GdNi9In2 in #127 was studied in r2SCAN meta-GGA, where its electrons per atom (filled shells, Gd 5d) equals 2.4, its band centre from the Fermi level (filled shells, Gd 5d) equals -2.83 eV, its electrons per atom (filled shells, Gd 4f) equals 7.1, its band centre from the Fermi level (filled shells, Gd 4f) equals -5.07 eV, its electrons per atom (filled shells, Ni 3d) equals 8.8 and its band centre from the Fermi level (filled shells, Ni 3d) equals -2.10 eV. Within r2SCAN meta-GGA, LiInGa2F8 in #147 is found to have a volume of 15 Å³/atom. BaSc2Si3O10 in #11 was studied in r2SCAN meta-GGA, where its hole mass (at 14° from a) equals 4.0 m_e, its hole mass (along b) equals 7.2 m_e and its hole mass (at 14° from the normal to the ab plane) equals 12 m_e. Na2CeSbTe4 in #10 was studied in r²SCAN+rVV10, where its nearest neighbours (Sb–Te) equals 3.09 Å, its nearest neighbours (Ce–Te) equals 3.18 Å and its nearest neighbours (Na–Te) equals 3.19 Å. The 119Sn Mössbauer parameters of InSn2Te4 in #122 was studied in r²SCAN+rVV10, where its isomer shift against CaSnO3 or SnO2 (Sn) equals 3.06 mm/s, its quadrupole splitting (Sn) equals -0.17 mm/s, its field gradient Vzz (Sn) equals 2.05 ×10²¹ V/m² and its field gradient's asymmetry (Sn) equals 0.35. Fr2B12H12 in #202 was studied in r2SCAN meta-GGA, where its energy above hull equals 0.0 meV/atom, its density equals 2.59 g/cm³ and its formation energy with spin-orbit coupling equals -0.415 eV/atom. Within r²SCAN+rVV10, Sr2HgBiP in #11 is found to have a states at Fermi level with spin-orbit coupling of 0.002 per eV per atom. Rb3CeTb2S6 in C2/m was studied in HSE06 hybrid DFT (remark: 4f levels left out), where its calculated least direct gap equals 2.92 eV.